Calculated properties

C₇H₇CuINO₂ (space group P2₁/c, No. 14) by r2SCAN+rVV10 -> minimum H–O interatomic distance 1.02 Å, minimum H–C interatomic distance 1.08 Å, minimum C–O interatomic distance 1.23 Å, minimum N–C interatomic distance 1.34 Å, d_NN(C–C) 1.38 Å, minimum N–Cu interatomic distance 1.99 Å
CsSbSiS₄ (space group P2₁/m, No. 11) by r2SCAN+rVV10 -> minimum Si–S interatomic distance 2.06 Å, minimum Sb–S interatomic distance 2.51 Å, minimum Cs–S interatomic distance 3.43 Å
TlAs4O6I (space group P6/mmm) by r2SCAN+rVV10 -> minimum As–O interatomic distance 1.81 Å, minimum Tl–O interatomic distance 3.12 Å, minimum As–I interatomic distance 3.62 Å
TaW (space group Cmme) by DFT (r2SCAN) -> d_NN(W–W) 2.70 Å, minimum Ta–W interatomic distance 2.78 Å
C₈H₁₈N₄O₅ (space group C2, No. 5) by r2SCAN+rVV10 -> minimum H–O interatomic distance 0.98 Å, minimum H–N interatomic distance 1.02 Å, minimum C–H interatomic distance 1.09 Å, minimum C–O interatomic distance 1.27 Å, minimum C–N interatomic distance 1.31 Å, minimum O–N interatomic distance 1.44 Å
C₁₈H₁₄N₄ (space group P-1, No. 2) by r2SCAN+rVV10 -> minimum C–H interatomic distance 1.08 Å, minimum C–N interatomic distance 1.33 Å, d_NN(C–C) 1.34 Å
Ti₄Pd₄Au (space group I4/mmm, No. 139) by DFT (r2SCAN) -> d_NN(Pd–Pd) 2.76 Å, minimum Ti–Au interatomic distance 2.77 Å
SrEuNiWO₆ (space group F-43m, No. 216) by r2SCAN+U -> minimum W–O interatomic distance 1.91 Å, minimum Ni–O interatomic distance 2.03 Å, minimum Eu–O interatomic distance 2.79 Å, minimum Sr–O interatomic distance 2.79 Å